Calculated properties

r2SCAN run on BiPd2 in Cmcm finished: avg. Bader charge (Pd) = -0.27 e, avg. Bader charge (Bi) = 0.53 e
r2SCAN run on AgCo3Sc4 in P4/mmm finished: avg. Bader charge (Sc) = 1.44 e, avg. Bader charge (Co) = -1.52 e, avg. Bader charge (Ag) = -1.17 e
r²SCAN+rVV10 run on ZrBa2S4 in P21/m finished: avg. Bader charge (Ba) = 1.51 e, avg. Bader charge (Zr) = 2.01 e, avg. Bader charge (S) = -1.26 e
r2SCAN run on CrMo4W7 in P1 finished: avg. Bader charge (W) = -0.12 e, avg. Bader charge (Mo) = 0.11 e, avg. Bader charge (Cr) = 0.41 e
r2SCAN run on ZnAuAgBa in R3m finished: avg. Bader charge (Ba) = 1.28 e, avg. Bader charge (Ag) = -0.48 e, avg. Bader charge (Au) = -0.99 e, avg. Bader charge (Zn) = 0.20 e
r2SCAN run on NiCa2H4 in C2/c finished: avg. Bader charge (Ca) = 1.44 e, avg. Bader charge (Ni) = -0.44 e, avg. Bader charge (H) = -0.61 e
r2SCAN run on Sc2CuTlS4 in Cmcm finished: avg. Bader charge (Tl) = 0.65 e, avg. Bader charge (Cu) = 0.48 e, avg. Bader charge (Sc) = 1.87 e, avg. Bader charge (S) = -1.22 e
r2SCAN run on PtFe2 in Pnma finished: avg. Bader charge (Fe) = 0.52 e, avg. Bader charge (Pt) = -1.04 e